First-principles data

1. δ-Ni2Si, aluminum-on-silicon substitution (Al_Si), doped with 25% aluminum: revTPSS electronic DOS in a window of about ±0.4 eV centered on the Fermi energy 0.422 states/eV per atom
2. Ba3CaH8 (Pm-3m), neutral Ca-on-Ba antisite, 48-atom cell: HSE06 calculated largest Eg near the Fermi energy 1.510 eV, calculated occupied-unoccupied gap 1.510 eV
3. HfZrNbN3 (P3m1), (11-20) face, 7.9-Å-thick slab: r²SCAN surface energy σ 2.6 J/m2
4. Ni2GeSi (Pmc21), (010) face, 5.6-Å-thick slab: PBEsol surface energy σ 2.2 J/m2